C2CuN3 (Cmcm) / r2SCAN meta-GGA / theoretical largest gap near E_F 2.364 eV / theoretical highest occupied to lowest unoccupied eigenvalue gap 2.364 eV
CaO2 (Pna21) / r2SCAN meta-GGA / E_f -2.20 eV/atom [observed: CaO2 (tetragonal, I4/mmm): formation enthalpy = -659 kJ/mol]
TiNi2 (P63/mmc), Al substituting for Ni (site 1 of 2), 1 in 24 / SOGGA / D(E) averaged from about 0.4 eV below to about 0.4 eV above E_F 1.297 states/eV per atom
AlLiSe2 (I-42d), neutral missing Al atom, 32-atom cell, from the pure elements / HSE06 hybrid DFT / E_f 5.39 eV